First-principles data

CsRb3TeHI (Imm2), +4.5% shear strain between [100] and [010] by r2SCAN+D4 -> mean electronic relative permittivity 3.188, long-wavelength refractive index (mean over directions) 1.786
TlCdAsCl6 (P312) by MACE-MPA-0 (machine-learned potential) -> formation energy -1.03 eV/atom
Heusler MnCo2Si (Fm-3m), +1% biaxial strain in the (001) plane by hybrid DFT (HSE06) (remark: without LO-TO splitting) -> highest zone-center phonon frequency 310 cm-1
cinnabar CdTe (P3121), +2.4% biaxial strain in the (10-10) plane by DFT (r2SCAN) -> calculated smallest direct gap 0.737 eV; vs measured: unstrained CdTe (sphalerite, F-43m): band gap = 1.5 eV (at Γ)
LiSbTe2 (R-3m) by DFT-PBEsol (remark: without LO-TO splitting) -> highest zone-center phonon frequency 218 cm-1
Sr2AgAl (Fm-3m) by DFT (LDA) -> volume 27.8 Å³/atom
InPd5As (P4/mmm) by MACE-MPA-0 (machine-learned potential) -> volume 16.7 Å³/atom
Li7TaO6 (R3), -1.5% biaxial strain in the (11-20) plane by DFT-PBEsol -> volume 9.0 Å³/atom
ScAlN2 (R3m), pressurized to 12 GPa by DFT (LDA) -> volume 11.3 Å³/atom
Zr3PtS3Se5 (P3m1) by r2SCAN+rVV10 -> calculated smallest direct gap 0.902 eV
TaMoCN (Pmn21), in the unit cell of TaNbCN by DFT (r2SCAN) -> phonon-limited resistivity at 300 K 59.0 μΩ cm
Cd4SeTe3 (P4/mmm) by DFT (LDA) -> density of states within about 0.2 eV of the Fermi level 0.422 states/eV per atom